First-principles data

[vdW-DF-cx] LaScP (I4/mmm): lowest Γ-point phonon frequency excluding acoustic modes (imaginary reported as negative) = 91.61 cm-1
[PBEsol] tetragonal SrGe3Si (I4mm): lowest Γ-point phonon frequency excluding acoustic modes (imaginary reported as negative) = 80.75 cm-1, phonon-induced electrical resistivity parallel to the basal plane at 300 K = 19.59 μΩ·cm, phonon contribution to the c-axis resistivity at 300 K = 153.0 μΩ·cm, λ = 1.131, mean free path le of conduction electrons at 300 K = 4.447 nm
[r²SCAN] trigonal SrGdAu2Ga2 (P-3m1): lowest Γ-point phonon frequency excluding acoustic modes (imaginary reported as negative) = 66.12 cm-1
[PBEsol] tetragonal GeC (P42/mnm), constrained to the SiC lattice: lowest Γ-point phonon frequency excluding acoustic modes (imaginary reported as negative) = -67.66 cm-1
[r²SCAN] orthorhombic MnAlF5 (Immm): lowest Γ-point phonon frequency excluding acoustic modes (imaginary reported as negative) = 26.12 cm-1
[PBEsol] rhombohedral ordered In0.2Ga0.8P (R3m): lowest Γ-point phonon frequency excluding acoustic modes (imaginary reported as negative) = 47.02 cm-1
[PBEsol] monoclinic YNbO4: lowest Γ-point phonon frequency excluding acoustic modes (imaginary reported as negative) = 134.1 cm-1, average lattice thermal conductivity at 300 K = 5.078 W/(m·K), directionally averaged lattice thermal conductivity at 300 K without isotope scattering = 5.080 W/(m·K)
[MACE-MPA-0+D3(BJ) (machine-learned potential)] InGa3AsBi3 (Amm2): lowest Γ-point phonon frequency excluding acoustic modes (imaginary reported as negative) = 32.45 cm-1